Simulation summary

Task: estimate the PBEsol result for Nb1 O4 Y1 (P2/c) (under biaxial strain of +2% in the (010) plane) (remark: without LO-TO splitting).
Answer: highest zone-center phonon 777 cm⁻¹
In the lab, unstrained Nb1 O4 Y1 (M fergusonite (monoclinic), C2/c) shows a highest zone-centre phonon of 832 cm⁻¹ (Raman-active modes only, Raman spectroscopy).

Q: What does PBE+SOC give for a freestanding sheet of Mo1 Re1 S4 (+1% in-plane uniaxial strain perpendicular to the shortest lattice vector)?
A: The density of states within about 0.2 eV of the Fermi level is 0.557 states/eV per atom.

Q: What does Stillinger-Weber (force field) give for Hg4SSe3 (Cm) (remark: without LO-TO splitting)?
A: The highest zone-center phonon is 331 cm⁻¹.

Q: What does GW (G0W0@PBE) give for Li5 Nb1 O5 (C2/m)?
A: The computed smallest direct gap is 5.251 eV.

Task: estimate the HSE06 result for a freestanding sheet of Ge1 O1.
Answer: ionization energy 6.26 eV

Q: What does LDA give for beta-SnF2 (P212121)?
A: The computed smallest direct gap is 3.694 eV.

Q: What does rev-vdW-DF2 give for Au1 In1 Se1 (Cmme) (remark: doubtful: it includes the strain energy of another functional's geometry)?
A: The formation energy is 0.07 eV per atom.

Q: What does r2SCAN+rVV10 give for InGe (F-43m)?
A: The volume is 28.6 Å³ per atom.

Task: estimate the PBE result for CsAlSeTe (Fmmm).
Answer: electron effective mass 0.46 electron masses

Task: estimate the PBE+U result for Ca1 O7 Si2 V1 (Cmcm).
Answer: largest spin moment on one atom 1.060 μB

Q: What does PBEsol give for Ni3 Pd1 Si4 (Pm)?
A: The volume is 12.5 Å³ per atom.

Q: What does PBEsol give for Co7 Mn1 (P4/mmm) (under biaxial strain of +2.4% in the (001) plane) (remark: doubtful)?
A: The energy relative to the unstrained cell is 10.29 meV/atom.